Calculated properties

gas-phase dissociative electron attachment e⁻ + Mo(CO)2(PMe3) → Mo(CO)(PMe3)⁻ + CO by ωB97M-V//ωB97X-D3(BJ) (remark: not checked against measurements; far from the other functionals; a ground state's spin is unsure; spin-contaminated) => thermochemical threshold at 0 K 1.84 eV